Within rev-vdW-DF2, scission of surface-bound MoO(CH2CHCH2) into surface-bound MoO and CH2CHCH2 on Mo(111) (remark: DFT didn't follow the whole path) is found to have a Mo-C bond length in the transition state (breaking bond) of 2.28 Å, a magnitude of the imaginary frequency at the transition state in the rigid-slab approximation of 264 cm⁻¹, a net charge on the adsorbate at the saddle point (Bader partitioning) of -1.25 e and a change in forward activation energy on including zero-point energy of -0.04 eV.